Computed values

amorphous HfO₂ with 6.7×10¹⁴ OH/cm², reaction O-H* + Y(MeCp)3 → O-Y(MeCp)2* + MeCpH (Y(MeCp)3 = tris(methylcyclopentadienyl)yttrium) at a full inhibitor layer of butanethiol (bound by BuSH + OH* → C4H9S* + H2O; 3.3 per nm²), 1.19 nm² surface unit cell; rev-vdW-DF2//r²SCAN+rVV10 (remark: not checked against measurements; a spectator ligand has slipped on or left its metal; a surface atom is drawn up, over an unknown barrier; an unconfirmed saddle; one patch of a glass that a learned potential made); E_TS relative to the separated reactants: 1.33 eV; change in transition-state energy on inhibition, inhibited minus uninhibited, most favourable site on each surface: 2.15 eV
clean W(110), reaction [C4H9S]* + LaCp3 → C5H5* + [C4H9S]La(C5H5)2 (LaCp3 = tris(cyclopentadienyl)lanthanum) at a full inhibitor layer of butanethiol (bound by BuSH → C4H9S* + ½ H2; 6.1 per nm²), 1.48 nm² surface unit cell; rev-vdW-DF2//r²SCAN+rVV10 (remark: not checked against measurements; an inhibitor lifts off the surface, over an unknown barrier; from a constrained structure, not a true saddle); E_TS relative to the separated reactants: 7.41 eV; barrier height measured from the adsorbed state: 7.95 eV
clean TiN (100) facet, reaction Mo(cht)(CO)3 → Mo(cht)(CO)2* + CO* (and then CO leaves to the gas; Mo(cht)(CO)3 = tricarbonyl(cycloheptatriene)molybdenum) at a full inhibitor layer of ethanol (bound by EtOH → C2H5O* + ½ H2; 6.7 per nm²), 1.78 nm² surface unit cell; optB88-vdW//r²SCAN+rVV10 (remark: not checked against measurements; a higher saddle may lie on the way; from a constrained structure, not a true saddle); E_TS relative to the separated reactants: 1.76 eV; change in transition-state energy on inhibition, inhibited minus uninhibited, most favourable site on each surface: 2.60 eV
clean Ru(0001), reaction [C12H28NSi]* + Ru(EtCp)2 → EtCp* + [C12H28NSi]Ru(EtCp)* (Ru(EtCp)2 = bis(ethylcyclopentadienyl)ruthenium) at a full inhibitor layer of (dimethylamino)dimethyl(octyl)silane (bound by SiMe2(nOct)(NMe2) → SiC12H28N* + ½ H2; 1.9 per nm²), less one molecule per cell,, 1.57 nm² surface unit cell; r²SCAN+rVV10 (remark: not checked against measurements; a structure isn't fully relaxed; from a constrained structure, not a true saddle; the reference layer relaxed to a lower form); E_TS relative to the separated reactants: 3.10 eV; barrier height measured from the adsorbed state: 4.35 eV